## YBaCuFeO5 in P4mm, +2% strain along [001], no Poisson relaxation
GGA-PBEsol results
remark: not the ground state
density of states within about 0.2 eV of the Fermi level: 0.214 states/eV per atom
spin polarisation near the Fermi level: -14.89 %
largest spin moment on one atom: 3.282 μB
energy relative to the unstrained cell: 1.673 meV/atom
uniaxial stress, positive in tension: 2.018 GPa

## LaOs2Al2B in P4/mmm
GGA-PBEsol results
density of states within about 0.2 eV of the Fermi level: 0.340 states/eV per atom
shear modulus (Hill average): 108.8 GPa
Young's modulus (Hill average): 266.3 GPa
elastic constant C11: 394.3 GPa
elastic constant C12: 96.58 GPa
elastic constant C13: 60.39 GPa

## rocksalt gallium telluride
v2-sregTM results
density of states within about 0.2 eV of the Fermi level: 0.416 states/eV per atom
mean Fermi velocity: 10.87 10⁵ m/s

## ZrPb2S3Se3 in P3m1
rVV10 results
density of states within about 0.2 eV of the Fermi level: 0.456 states/eV per atom

## ScCuNiSn in F-43m
HSE results
density of states within about 0.2 eV of the Fermi level: 0.264 states/eV per atom
mean Fermi velocity: 5.926 10⁵ m/s
shear modulus (Hill average): 51.99 GPa
Young's modulus (Hill average): 136.6 GPa
elastic constant C11: 158.8 GPa
elastic constant C12: 103.5 GPa

## HfAg2In in P2/m
BEEF-vdW results
density of states within about 0.2 eV of the Fermi level: 0.492 states/eV per atom
mean Fermi velocity: 5.063 10⁵ m/s

## ordered W0.5Mo0.5Ni in Pm
HSE results
density of states within about 0.2 eV of the Fermi level: 0.663 states/eV per atom

## W2TiSi2C5 in R3m, +3% [0001] uniaxial strain
GGA-PBEsol results
density of states within about 0.2 eV of the Fermi level: 0.359 states/eV per atom
energy relative to the unstrained cell: 11.06 meV/atom
uniaxial stress, positive in tension: 10.21 GPa